With SG4, we obtain for a (100) film of YRh2B2C (about 8 Å thick, with Ir for the outermost Rh) a work function of 4.55 eV.
Calculations on a nanosheet of Ta$_{5}$Te$_{2}$ [I4/mmm] (1 ML) with rVV10 yield a work function of 4.01 eV.
Calculations on the (1 1 0) facet of RhNbSb [F-43m] (d$_{slab}$ = 6.5 Å) with HSE06 yield a work function of 4.32 eV.
Calculations on a sheet of Si2Te3 [P-31m] (1 layer) with LDA yield a work function of 4.90 eV.